Rb2AuH5 (I4mm), +1.2% biaxial strain in the (001) plane by PBEsol => mean atomic volume 19.5 A^3/atom
HfSTe (P3m1) by r²SCAN+D3(BJ) => mean atomic volume 26.7 A^3/atom
In3Al3P5As (Cm) by r2SCAN => mean atomic volume 23.4 A^3/atom
La2YCu3O6 (C2/m) by LDA => mean atomic volume 16.5 A^3/atom
Ge3SeTe2 (P3m1) by PBE0 => mean atomic volume 26.1 A^3/atom
NbVO5 (Pmn21), +1.6% biaxial strain in the (001) plane by PBEsol => mean atomic volume 13.2 A^3/atom
Sr4ZnS5 (I4/mmm) by WC => mean atomic volume 25.0 A^3/atom
LaPtGe3 (I4mm) by r2SCAN => mean atomic volume 20.3 A^3/atom
ordered PdSi0.5Ge0.5S4 (P-1) by rVV10 => mean atomic volume 19.4 A^3/atom
ordered Mg0.4Cd0.2Zn0.4O (R-3m), -0.75% uniaxial strain along [1-100] by r2SCAN => mean atomic volume 10.2 A^3/atom
LuScNb2O8 (I-4m2) by r2SCAN => mean atomic volume 13.5 A^3/atom
CsBrF2 (Pnnm), +0.5% biaxial strain in the (010) plane by PBEsol => mean atomic volume 27.5 A^3/atom
NaBiZr2O6 (Imm2) by r2SCAN => mean atomic volume 13.4 A^3/atom
rock-salt LaO (Fm-3m), +1.5% biaxial strain in the (001) plane by TM => mean atomic volume 17.3 A^3/atom
Ba3STe2 (I4/mmm) by PET-MAD-S 1.6 (machine-learned potential) => mean atomic volume 40.1 A^3/atom
Cu2Ag5 (C2/m) by HSEsol+SOC => mean atomic volume 15.4 A^3/atom